{"compound": "F-terminated amorphous HfO2 (6.7 F nm⁻²)", "system": "reaction F* + Hf(MeCp)2Me(OMe) → Me* + Hf(MeCp)2F(OMe) (Hf(MeCp)2Me(OMe) = methoxo(methyl)bis(methylcyclopentadienyl)hafnium), 1.19 nm² surface unit cell", "method": "r2SCAN+rVV10", "remark": "one patch of a glass that a learned potential made; the slab has a lower form", "product-state length of the newly formed C–Hf bond [Å]": 2.19}